- NiB/SiGe(100) stack: r2SCAN with HSE06 band edges (remark: this method failed its lab check) electron barrier 0.69 eV, hole barrier 0.34 eV
- Pnma GdScO3(110) on I41/amd SrCu2O2(100): r2SCAN+rVV10 work of separation 1.57 J/m², shortest distance across 1.89 Å, interface dipole -0.65 eV